Simulation summary

Compound & Space group & Case & Functional & Enthalpy of formation [eV atom⁻¹] \\
\hline
HgTeCl & P-1, No. 2 & ultrathin sheet, 1-layer & rVV10 & -0.3 \\